When a free-standing (110) film of 8 cation layers cut from monoclinic (P21/c) HfO2 (with 3 HF taken up on each face per 38 Å² cell) is calculated with r2SCAN+rVV10 (remark: not checked against measurements), the mean bond length of F bound to 1 cation (at the surface) is 1.98 Å, the mean Bader charge of F bound to 1 cation (at the surface) is -0.73 e, the mean bond length of F bound to 2 cations (at the surface) is 2.14 Å, the mean Bader charge of F bound to 2 cations (at the surface) is -0.77 e, the mean bond length of O bound to 3 cations (at the surface) is 2.07 Å and the mean Bader charge of O bound to 3 cations (at the surface) is -1.29 e.

We ran RPBE on r2SCAN geometries on W diffusion by exchange with a vacancy in cubic Ta (Im-3m, #229) (substituting for Ta, as a complex with a vacant Ta site) (remark: the same calculation in r2SCAN missed its lab check on differences between solutes) and found that its activation energy of diffusion with equilibrium vacancies is 4.24 eV and its activation energy of diffusion at a fixed vacancy concentration is 1.29 eV.